Computed values

DFT (r2SCAN) gives P-doped Σ5 (210)[001] symmetric tilt grain boundary in fcc Cu (substitutional at Cu site, 7.0 solute atoms/nm²) (remark: the solute changed the boundary's structure) a shortest P–Cu interatomic distance of 2.30 angstrom, a Q_Bader of solute P of -0.69 e and an additional expansion perpendicular to the boundary plane vs. the clean boundary of -0.04 angstrom.